Simulation summary

GeSi3 (P-4m2, #115), palladium incorporated on the silicon sublattice (Pd(Si)), ordered alloy, 1c site with 4 Si nearest neighbors at an average distance of 2.36 Å by r2SCAN => distance from the Pd atom to its nearest neighbour, Si (charge +2) 2.37 Å, displacement of the Pd atom from the lattice site (charge +2) 0.11 Å, distance from the Pd atom to its nearest neighbour, Si (charge +1) 2.36 Å, displacement of the Pd atom from the lattice site (charge +1) 0.06 Å, distance from the Pd atom to its nearest neighbour, Si (charge 0) 2.32 Å, displacement of the Pd atom from the lattice site (charge 0) 0.23 Å
3C-SiC (F-43m), Pd on C's site by r2SCAN => distance from the Pd atom to its nearest neighbour, Si (charge +1) 2.24 Å, displacement of the Pd atom from the lattice site (charge +1) 0.38 Å, distance from the Pd atom to its nearest neighbour, Si (charge 0) 2.25 Å, displacement of the Pd atom from the lattice site (charge 0) 0.46 Å
zinc-blende GeSi (F-43m), Pd on Ge's site by r2SCAN => distance from the Pd atom to its nearest neighbour, Si (charge 0) 2.31 Å, displacement of the Pd atom from the lattice site (charge 0) 0.22 Å, distance from the Pd atom to its nearest neighbour, Si (charge -1) 2.31 Å, displacement of the Pd atom from the lattice site (charge -1) 0.18 Å, distance from the Pd atom to its nearest neighbour, Si (charge -2) 2.28 Å, displacement of the Pd atom from the lattice site (charge -2) 0.09 Å